Calculated properties

* BiFe2OsO8 (Cmmm): r2SCAN+U average volume of bismuth atoms by Bader partitioning 13.8 Å^3, average volume of iron atoms by Bader partitioning 7.8 Å^3, average volume of osmium atoms by Bader partitioning 10.2 Å^3, average volume of oxygen atoms by Bader partitioning 12.3 Å^3
* Ti2Ge3 (Cmce): DFT (r2SCAN) unscreened Drude plasma frequency ħω_p 2.47 eV, lowest of the three principal unscreened plasma energies 1.63 eV, lowest plasmon energy 18.08 eV, solar absorptance of an opaque sample 42 %, light transmittance τv of a 10 nm layer 20 %, hyperbolic bandwidth 0.00 eV
* C11H12N2O2 (P21): r2SCAN+rVV10 energy offset between the first and second valence bands 0.00 eV
* Mn10CuN8 (C2/m): DFT (r2SCAN) largest sphere-integrated spin magnetic moment 3.46 μB